Calculations on H at the Σ3 (111)[1-10] symmetric tilt grain boundary of bcc W (segregation site: most compressed W, boundary area per solute atom = 0.70 nm²) with DFT-r2SCAN (remark: this method missed its lab check; the solute relaxes over 1 Å off that site) yield an energy of the segregated solute minus that of the solute on an interstitial site in bulk W of 0.45 eV.